Compound, Case, Theory, Remark, Cu Bader charge (ground state) [e], "net Bader charge of the core-ionized copper atom, core-hole charge included [e]"
bare Cu(111), "surface Cu atom (bonded to 9 Cu, and to Si and I of the adsorbate; 0.1 Å above the adsorbate-free surface's top heavy atom; one of 2 alike) beside intact adsorbed SiH2I2, coverage 1.14 per nm²", r2SCAN on r2SCAN+rVV10 geometries, "partly dissociated, with a bond stretched by over 18%; at best metastable, as a reacted form is lower", -0.01, 0.51